{"compound": "bare Ru(0001) surface", "system": "surface Ru atom (bonded to 9 Ru, and to Cl of the adsorbate; level with the adsorbate-free surface's top heavy atom; one of 3 alike) beside reacted ClF3 (split into Cl (on Ru) and 3 × F (on Ru)), at a coverage of 0.99/nm²", "method": "RPBE ΔSCF on r2SCAN+rVV10 geometries", "remark": "its lab check passed, but had no case like this; other products may be lower", "core-level Ru 3d5/2 binding energy (from the Fermi level, calibrated to one measured line) [eV]": 279.75, "core-level Ru 3d5/2 binding-energy shift (relative to the substrate's own line) [eV]": -0.24}
{"compound": "pristine RuAl(110)", "system": "surface Ru atom (bonded to 6 Al and 4 Ru, and to C of the adsorbate; 0.1 Å above the adsorbate-free surface's top heavy atom) beside reacted COS (split into CO (on Ru) and S (on Al and Ru)), at a coverage of 1.00/nm²", "method": "RPBE ΔSCF on r2SCAN+rVV10 geometries", "remark": "its lab check passed, but had no case like this; its calibration, in a metal, may not carry over; other products may be lower", "core-level Ru 3d5/2 binding energy (from the Fermi level, calibrated to one measured line) [eV]": 279.27}
{"compound": "monoclinic HfO2(-111) hydroxylated to 2.3 bridged and 2.3 terminal OH groups/nm²", "system": "Ru atom (in C8H8O2Ru; bonded to 6 C, and to O of the surface) of the adsorbed product of the step Ru(chd)(CO)3 → Ru(chd)(CO)2* + CO (chd = 1,3-cyclohexadiene), at a coverage of 0.76/nm²", "method": "PBEsol ΔSCF on r2SCAN+rVV10 geometries", "remark": "its lab check passed, but had no case like this; its calibration, in a metal, may not carry over; the product may have lower forms; less sure for a transition metal in a compound", "core-level Ru 3d5/2 binding energy (from the vacuum level of the adsorbate-free surface, calibrated to one measured line) [eV]": 286.07}
{"compound": "hydroxylated α-cristobalite SiO2(101) (single silanols, 4.9 OH/nm²)", "system": "Ru atom (in a molecule with no bond to the surface; bonded to 10 C) of intact adsorbed RuCp2, at a coverage of 0.61/nm²", "method": "HSE06 ΔSCF on r2SCAN+rVV10 geometries", "remark": "its lab check passed, but had no case like this; its calibration, in a metal, may not carry over; less sure for a transition metal in a compound", "core-level Ru 3d5/2 binding energy (from the vacuum level of the adsorbate-free surface, calibrated to one measured line) [eV]": 285.94}
{"compound": "bare Mo(110) surface", "system": "Ru atom (bonded to 7 C, and to 4 Mo of the surface) of intact adsorbed (2,4-dimethylpentadienyl)(ethylcyclopentadienyl)ruthenium, at a coverage of 0.89/nm²", "method": "PBEsol ΔSCF on r2SCAN+rVV10 geometries", "remark": "its lab check passed, but had no case like this; partly dissociated, with a bond stretched by over 18%; its calibration, in a metal, may not carry over; less sure for a transition metal in a compound", "core-level Ru 3d5/2 binding energy (from the Fermi level, calibrated to one measured line) [eV]": 279.74}
{"compound": "amorphous Si3N4 with NH2 and NH surface densities of 4.3 and 4.3 nm⁻², respectively", "system": "Ru atom (bonded to 4 O, and to N of the surface) of intact adsorbed RuO4, at a coverage of 0.86/nm²", "method": "PBEsol ΔSCF on r2SCAN+rVV10 geometries", "remark": "its lab check passed, but had no case like this; one small patch, and a learned potential made the glass; the surface is metastable, as it has a lower form; its calibration, in a metal, may not carry over; a bond of the surface opens; less sure, as electrons probably drifted into a level that the hole pulls down; functionals disagree widely; less sure for a transition metal in a compound", "core-level Ru 3d5/2 binding energy (from the vacuum level of the adsorbate-free surface, calibrated to one measured line) [eV]": 287.50}